First-principles data

O-site F dopant in a-InGaZnO4, charge -1, as a fluoride ion, with two electrons trapped near it, with F bonded to Ga at 1.93 Å, In at 2.22 Å by r2SCAN (remark: a learned potential made the glass) => largest harmonic vibrational wavenumber with only the defect atoms free to move 376 cm-1, Bader charge on that F atom -0.80 e